First-principles data

1. Ti3ScN5 (Cm, monoclinic): r2SCAN+rVV10 mean atomic volume 10.8 A^3/atom
2. Fe9Si(101) surface (P4/mmm, tetragonal): r²SCAN surface energy per unit area 2.39 J m-2
3. Sb4Te2S (R-3m, rhombohedral): rev-vdW-DF2 magnetization M 0.00 Bohr magnetons per atom
4. WBaC2 (Pnma, orthorhombic): r2SCAN+rVV10 mean atomic volume 16.0 A^3/atom